| formula | symmetry | case | method | result |
|---|---|---|---|---|
| orthorhombic K2PdO2 | Cmc2_1, #36 | neutral interstitial lithium atom (Li(i)), 30-atom cell | DD-r²SCANH | calculated gap between the highest occupied and lowest unoccupied levels 2.766 eV; net μ_spin per cell 1 μB; largest single-site spin moment (m_max) 0.760 μB |
| Mg3Hg2ZnTe6 | P3m1 | Ga substituting for Mg (site 3 of 3), 1 in 9 | DFT (PBEsol) | calculated gap between the highest occupied and lowest unoccupied levels 0.000 eV; calculated maximum gap around the Fermi energy 0.334 eV |
| tetragonal AuCuIn2Te4 | I-42m, #121 | - | DFT (PBEsol) | calculated gap between the highest occupied and lowest unoccupied levels 0.000 eV |
| Si | Ia-3 | - | r²SCAN+rVV10 | calculated gap between the highest occupied and lowest unoccupied levels 0.000 eV |
| monoclinic Li2MoOF5 | Cm, #8 | neutral fluorine vacancy defect (Vac(F)) (site 2 of 3), 27-atom cell | CAM-B3LYP | calculated gap between the highest occupied and lowest unoccupied levels 5.310 eV; net μ_spin per cell 4 μB |
| orthorhombic CdZn2SeTe2 | C222, #21 | arsenic dopant on a selenium site (As(Se)), 1 in 4 | vdW-DF-cx | calculated gap between the highest occupied and lowest unoccupied levels 0.000 eV |
| tetragonal KLi2SbSe4 | I-42m, #121 | bromine dopant on a selenium site (Br(Se)), 1 in 16 | hybrid DFT (HSE06) | calculated gap between the highest occupied and lowest unoccupied levels 0.768 eV; net μ_spin per cell 1 μB; largest single-site spin moment (m_max) 0.277 μB |
| Re2Mo3S7Te3 | Cm | neutral sulfur-on-rhenium antisite defect (site 1 of 2), 30 atoms/cell | rev-vdW-DF2 | calculated gap between the highest occupied and lowest unoccupied levels 0.000 eV |
| tetragonal lead(II,IV) oxide | P4_2/mbc, #135 | chromium dopant on a lead site (Cr(Pb)) (6-fold site), 1 in 12 | hybrid DFT (HSE06) | calculated gap between the highest occupied and lowest unoccupied levels 1.578 eV; net μ_spin per cell 2 μB; largest single-site spin moment (m_max) 1.846 μB |
| monoclinic AgAlSe2O8 | C2/m, #12 | tantalum dopant on a selenium site (Ta(Se)), 1 in 8 | DSH | calculated gap between the highest occupied and lowest unoccupied levels 3.153 eV; net μ_spin per cell 1 μB; largest single-site spin moment (m_max) 0.574 μB |
| orthorhombic Ge9Si5 | Imm2, #44 | phosphorus dopant on a germanium site (P(Ge)) (site 1 of 9), 1 in 18 | GFN1-xTB (tight binding) | calculated gap between the highest occupied and lowest unoccupied levels 0.000 eV |
| rhombohedral Cd4Al15GeAs16S4 | R3m, #160 | - | HSEsol | calculated gap between the highest occupied and lowest unoccupied levels 0.000 eV |